Calculated properties

Calculations on substitutional Zr on the Hf site adjacent to substitutional In on the Hf site in monoclinic hafnium dioxide (P21/c) (charge 0, spin 1/2, about C1 symmetry, nucleus: O with 3 Hf at 2.16 to 2.25 Å and 1 In at 2.21 Å, 2.62 Å from the atom with the most spin) with HSE yield an oxygen-17 hyperfine interaction tensor eigenvalue closest to zero of 2.36 MHz, an intermediate-magnitude principal value of the ¹⁷O hyperfine tensor of 2.74 MHz, a ¹⁷O HFC principal value Aii (greatest in magnitude) of -9.33 MHz and a core contribution to the ¹⁷O Fermi contact term of 3.20 MHz. With HSE, we obtain for substitutional N on the O site adjacent to substitutional Ge on the Al site in corundum (aluminium oxide) (charge -1, spin 1/2, about C1 symmetry, nucleus: O with 3 Al at 1.82 to 1.95 Å and 1 Ge at 2.21 Å, 2.21 Å from the atom with the most spin) (remark: this charge is never the stable one) an oxygen-17 hyperfine interaction tensor eigenvalue closest to zero of -46.3 MHz, an intermediate-magnitude principal value of the ¹⁷O hyperfine tensor of -46.3 MHz, a ¹⁷O HFC principal value Aii (greatest in magnitude) of -72.8 MHz and a core contribution to the ¹⁷O Fermi contact term of 6.29 MHz. With HSE, we obtain for substitutional Ga on the Hf site adjacent to substitutional Ga on the Hf site in ordered Hf0.5Zr0.5O2 (Pc) (polar orthorhombic phase, Hf and Zr in alternate (001) planes, charge -1, spin 1/2, about C1 symmetry, nucleus: O with 1 Ga at 1.90 Å, 1 Zr at 2.16 Å and 1 Hf at 2.23 Å, 2.88 Å from the atom with the most spin) (remark: this charge is never the stable one) an oxygen-17 hyperfine interaction tensor eigenvalue closest to zero of -0.21 MHz, an intermediate-magnitude principal value of the ¹⁷O hyperfine tensor of -0.39 MHz, a ¹⁷O HFC principal value Aii (greatest in magnitude) of -15.1 MHz and a core contribution to the ¹⁷O Fermi contact term of 3.97 MHz. With HSE, we obtain for a vacant O site adjacent to substitutional Al on the Zr site in monoclinic zirconium oxide (charge +2, spin 1/2, on the O site with 3 Zr at a mean 2.09 Å, about C1 symmetry, nucleus: O with 3 Zr at 2.02 to 2.23 Å, 2.58 Å from the atom with the most spin) an oxygen-17 hyperfine interaction tensor eigenvalue closest to zero of -5.58 MHz, an intermediate-magnitude principal value of the ¹⁷O hyperfine tensor of -5.96 MHz, a ¹⁷O HFC principal value Aii (greatest in magnitude) of -33.2 MHz and a core contribution to the ¹⁷O Fermi contact term of 7.51 MHz.